| Crystal | Case | Method | Remark | Result |
|---|---|---|---|---|
| hydroxylated monoclinic HfO2(-111), with 2.3 terminal OH and 2.3 bridging OH per nm² | Sn atom (bonded to 4 N, and to O of the surface) of intact adsorbed Sn(NMe2)4, coverage 0.76 per nm² | r2SCAN ΔSCF on r2SCAN+rVV10 geometries | its lab check passed, but had no case like this; its calibration, in a metal, may not carry over; at best metastable, as a reacted form is lower | EB(Sn 3d5/2) (adsorbate-free surface E_vac = 0, calibrated to one experimental line) 491.24 eV |
| bare W(110) surface | Sn atom (bonded to 4 N, and to 3 W of the surface) of intact adsorbed Sn(NMe2)4, adsorbate coverage of 0.88 per nm² | r2SCAN ΔSCF on r2SCAN+rVV10 geometries | its lab check passed, but had no case like this; its calibration, in a metal, may not carry over; at best metastable, as a reacted form is lower | BE(Sn 3d5/2) relative to the Fermi edge with single-line experimental calibration 485.49 eV |
| hydroxylated rutile SnO2(110) slab, 4.7 terminal OH and 4.7 μ-OH per nm² | surface Sn atom (bonded to 5 O, and to O of the adsorbate; 1.9 Å below the adsorbate-free surface's top heavy atom) beside the adsorbed product of the step OH* + H2O2 → OOH* + H2O, adsorbate coverage of 0.78 per nm² | HSE06 ΔSCF on r2SCAN+rVV10 geometries | its lab check passed, but had no case like this; its calibration, in a metal, may not carry over; the product may have lower forms | EB(Sn 3d5/2) (adsorbate-free surface E_vac = 0, calibrated to one experimental line) 492.29 eV |
| hydroxylated wurtzite ZnO(0001) surface with 5.6 OH per nm² in bridge sites | Sn atom (in C5H15N2Sn; bonded to 2 N and C, and to 2 O of the surface) of the adsorbed product of the step O-H* + SnMe(NMe2)3 → O-SnMe(NMe2)2* + HNMe2, adsorbate coverage of 0.92 per nm² | r2SCAN ΔSCF on r2SCAN+rVV10 geometries | its lab check passed, but had no case like this; the slab has an unscreened polarization field; the slab's own field lowers the top's lines by roughly 0.2 eV against the substrate's; its calibration, in a metal, may not carry over; the product may have lower forms | EB(Sn 3d5/2) (adsorbate-free surface E_vac = 0, calibrated to one experimental line) 489.15 eV |